crystal & symmetry & system & method & remark & result \\
\hline
GeO4Si & No. 15 & - & PBE & doubtful: it includes the strain energy of another functional's geometry & ΔEf -2.1 eV per atom \\
GaIn3O6 & No. 146 & applied [0001]–[11-20] shear of +1.12% & PBE & doubtful & hole conductivity effective mass (directional harmonic mean) 1.698 m_e \\